{"compound": "CsZnScS3", "space_group": "Cmcm", "system": "start: HSE06", "method": "G0W0@HSE06", "lowest direct QP gap from one-shot GW starting from HSE06 [eV]": 4.14, "Eg^dir − Eg (HSE06+G0W0) [eV]": 0.06}